When Si: the Si(001) surface with 2 N, 1 O and 1 H added, and 1 Si removed, structure 83b3d5 is calculated with PBEsol, the energy relative to the starting structure is -0.07 eV.